Simulation summary

Task: estimate the r2SCAN result for a (0 1 0) slab of gamma-aluminum trihydride (11.0-Å-thick slab).
Answer: CBM depth below vacuum 3.13 eV

Q: What does PBE give for a Va_O^0 center in rutile-type silicon(IV) oxide (supercell of 24 atoms, under silicon-rich conditions)?
A: The defect formation enthalpy ΔH_f is 2.32 eV.